Compound	System	Method	Remark	Vacuum-level difference ΔE_vac between the two sides (absolute value) [eV]
freestanding Hf0.5Zr0.5O2 membrane with (111) faces and 5 cation layers, derived from the monoclinic P21/c polymorph	Hf and Zr in alternate planes, with 1 NH3 taken up on each face per 49 Å² cell	PBEsol on r2SCAN+rVV10 geometries	not checked against measurements; sensitive to the arrangement of H	0.02
a free-standing (110) film of 6 cation layers cut from tetragonal (P42/nmc) HfO2	indexed on a 3.6 × 3.6 × 5.2 Å cell, with 2 HCl taken up on each face per 26 Å² cell	r2SCAN on r2SCAN+rVV10 geometries	not checked against measurements; it may have no barrier to the lower form; sensitive to the arrangement of H; only metastable	0.01
a free-standing (110) film of 8 cation layers cut from polar orthorhombic (Pca21) ZrO2	polar axis c, with 2 H2O taken up on each face per 37 Å² cell	r2SCAN on r2SCAN+rVV10 geometries	not checked against measurements; sensitive to the arrangement of H	0.01